{"formula": "rhombohedral Sb2Te3", "sg": "R-3m", "case": "substitutional gold impurity at the antimony site (Au_Sb)", "xc": "r2SCAN+rVV10 with HSE06 band edges", "remark": "a further charge may be stable; this method missed its lab check", "highest stable charge [e]": -1, "lowest stable charge [e]": -2}
{"formula": "Bi3SbTe6", "sg": "R-3m", "case": "interstitial Mn, an ordered alloy", "xc": "r2SCAN+rVV10 with HSE06 band edges", "remark": "a lower state may be missing; a further charge may be stable; this method missed its lab check", "highest stable charge [e]": 2, "lowest stable charge [e]": 1}
{"formula": "rock-salt PbS", "case": "ruthenium in an interstitial position (Ru_i)", "xc": "r2SCAN+rVV10 with HSE06 band edges", "remark": "a lower state may be missing; a charge may not be stable; a further charge may be stable; this method missed its lab check", "highest stable charge [e]": 3}
{"formula": "orthorhombic Sb2Se3", "sg": "Pnma", "case": "interstitial Pd", "xc": "DD-RSH-CAM", "remark": "a lower state may be missing; a charge may not be stable; a further charge may be stable; this method missed its lab check", "highest stable charge [e]": 4}
{"formula": "rock-salt PbSe", "case": "copper in an interstitial position (Cu_i)", "xc": "HSE06", "remark": "a lower state may be missing; this method missed its lab check", "highest stable charge [e]": 1, "lowest stable charge [e]": 0.00}
{"formula": "CuAu-ordered GaAlAs2", "sg": "P-4m2", "case": "Ir on Ga's site, an ordered alloy", "xc": "r2SCAN with HSE06 band edges", "remark": "a charge may not be stable", "highest stable charge [e]": 2}
{"formula": "rhombohedral Bi2Te3", "case": "substitutional tantalum impurity at the bismuth site (Ta_Bi)", "xc": "DD-RSH-CAM", "remark": "this method missed its lab check", "highest stable charge [e]": 2, "lowest stable charge [e]": 0.00}
{"formula": "MgAl2O4 spinel", "sg": "Fd-3m", "case": "silver in an interstitial position (Ag_i)", "xc": "HSE06", "remark": "a lower state may be missing; this method missed its lab check", "highest stable charge [e]": 3, "lowest stable charge [e]": -1}
{"formula": "cubic ordered Mg0.25Zn0.75Se", "sg": "P-43m", "case": "substitutional rhenium impurity at the zinc site (Re_Zn), alloy with ordered site occupancies", "xc": "r2SCAN with HSE06 band edges", "remark": "a further charge may be stable; a charge may not be stable", "highest stable charge [e]": 3}
{"formula": "Y3Al5O12 garnet", "case": "substitutional silver impurity at the aluminum site (Ag_Al), Wyckoff 16a site, 6-fold coordinated by O, mean neighbour distance 1.92 Å", "xc": "DD-RSH-CAM", "highest stable charge [e]": 2, "lowest stable charge [e]": -2}
{"formula": "cubic ZnS", "case": "argon in an interstitial position (Ar_i)", "xc": "r2SCAN with HSE06 band edges", "remark": "the carriers may be the host's own; a lower state may be missing", "highest stable charge [e]": 2, "lowest stable charge [e]": 0.00}
{"formula": "zinc-blende CdS", "sg": "F-43m", "case": "Gd on Cd's site", "xc": "DD-RSH-CAM", "remark": "a further charge may be stable; this method missed its lab check", "highest stable charge [e]": 1, "lowest stable charge [e]": 0.00}
{"formula": "zinc-blende BP", "sg": "F-43m", "case": "silver in an interstitial position (Ag_i)", "xc": "r2SCAN with HSE06 band edges", "remark": "a lower state may be missing", "highest stable charge [e]": 1, "lowest stable charge [e]": 0.00}
{"formula": "tetragonal ordered In0.5Al0.5P", "sg": "P-4m2", "case": "magnesium in an interstitial position (Mg_i)", "xc": "DD-RSH-CAM", "remark": "a further charge may be stable; a lower state may be missing; this method missed its lab check", "highest stable charge [e]": 2}
{"formula": "zinc-blende AlSb", "case": "manganese in an interstitial position (Mn_i)", "xc": "r2SCAN+rVV10 with HSE06 band edges", "remark": "a lower state may be missing; a further charge may be stable", "highest stable charge [e]": 2}
{"formula": "zinc-blende CdTe", "sg": "F-43m", "case": "lithium in an interstitial position (Li_i)", "xc": "HSE06", "remark": "a lower state may be missing; this method missed its lab check", "highest stable charge [e]": 1, "lowest stable charge [e]": 0.00}